Task: estimate the r2SCAN result for Nb4NiSi [P4/mcc].
Answer: interband part of Im ε(ω) at a photon energy of 0.5 eV 72, interband part of Im ε(ω) at a photon energy of 0.75 eV 53, interband part of Im ε(ω) at a photon energy of 1 eV 48, interband part of Im ε(ω) at a photon energy of 1.25 eV 44, interband part of Im ε(ω) at a photon energy of 1.5 eV 38 and interband part of Im ε(ω) at a photon energy of 2 eV 29

Task: estimate the r2SCAN result for Zr2AgIn2 [C2/m].
Answer: interband part of Im ε(ω) at a photon energy of 0.5 eV 72, interband part of Im ε(ω) at a photon energy of 0.75 eV 51, interband part of Im ε(ω) at a photon energy of 1 eV 38, interband part of Im ε(ω) at a photon energy of 1.25 eV 33, interband part of Im ε(ω) at a photon energy of 1.5 eV 26 and interband part of Im ε(ω) at a photon energy of 2 eV 19

Task: estimate the r2SCAN result for orthorhombic Ga3Ca3Si2 [No. 63].
Answer: interband part of Im ε(ω) at a photon energy of 0.5 eV 18, interband part of Im ε(ω) at a photon energy of 0.75 eV 22, interband part of Im ε(ω) at a photon energy of 1 eV 18, interband part of Im ε(ω) at a photon energy of 1.25 eV 20, interband part of Im ε(ω) at a photon energy of 1.5 eV 16 and interband part of Im ε(ω) at a photon energy of 2 eV 15

Q: What does r2SCAN give for orthorhombic Al8Ag3Sr3 [No. 71]?
A: The interband part of Im ε(ω) at a photon energy of 3 eV is 16 and the interband part of Im ε(ω) at a photon energy of 5 eV is 3.8.

Q: What does r2SCAN give for tetragonal InZn4Pt3La2 [No. 115]?
A: The interband part of Im ε(ω) at a photon energy of 0.5 eV is 79, the interband part of Im ε(ω) at a photon energy of 0.75 eV is 47, the interband part of Im ε(ω) at a photon energy of 1 eV is 36, the interband part of Im ε(ω) at a photon energy of 1.25 eV is 27, the interband part of Im ε(ω) at a photon energy of 1.5 eV is 20 and the interband part of Im ε(ω) at a photon energy of 2 eV is 13.

Task: estimate the r2SCAN result for CaYAg2 [P4/mmm].
Answer: interband part of Im ε(ω) at a photon energy of 0.5 eV 57, interband part of Im ε(ω) at a photon energy of 0.75 eV 21, interband part of Im ε(ω) at a photon energy of 1 eV 8.5, interband part of Im ε(ω) at a photon energy of 1.25 eV 7.2, interband part of Im ε(ω) at a photon energy of 1.5 eV 5.2 and interband part of Im ε(ω) at a photon energy of 2 eV 5.3

Q: What does r2SCAN give for NiIr2Zn4 [I4/mmm]?
A: The interband part of Im ε(ω) at a photon energy of 3 eV is 9.3 and the interband part of Im ε(ω) at a photon energy of 5 eV is 7.9.

Task: estimate the r2SCAN result for Ca2Pt4InSb3 [P-4m2].
Answer: interband part of Im ε(ω) at a photon energy of 3 eV 8.8 and interband part of Im ε(ω) at a photon energy of 5 eV 6.8

Task: estimate the r2SCAN result for tetragonal Pd5La2Si [No. 107].
Answer: interband part of Im ε(ω) at a photon energy of 3 eV 10 and interband part of Im ε(ω) at a photon energy of 5 eV 8.8

Q: What does r2SCAN give for rhombohedral Cr3Nb2Si [No. 166]?
A: The interband part of Im ε(ω) at a photon energy of 0.5 eV is 79, the interband part of Im ε(ω) at a photon energy of 0.75 eV is 56, the interband part of Im ε(ω) at a photon energy of 1 eV is 55, the interband part of Im ε(ω) at a photon energy of 1.25 eV is 48, the interband part of Im ε(ω) at a photon energy of 1.5 eV is 41 and the interband part of Im ε(ω) at a photon energy of 2 eV is 30.

Q: What does r2SCAN give for BaSrCuGe3 [Fmmm]?
A: The interband part of Im ε(ω) at a photon energy of 3 eV is 13 and the interband part of Im ε(ω) at a photon energy of 5 eV is 6.5.

Q: What does r2SCAN give for Sr6PtAu5 [Cmmm]?
A: The interband part of Im ε(ω) at a photon energy of 0.5 eV is 6.5, the interband part of Im ε(ω) at a photon energy of 0.75 eV is 4.3, the interband part of Im ε(ω) at a photon energy of 1 eV is 3.6, the interband part of Im ε(ω) at a photon energy of 1.25 eV is 3.5, the interband part of Im ε(ω) at a photon energy of 1.5 eV is 3.7 and the interband part of Im ε(ω) at a photon energy of 2 eV is 5.1.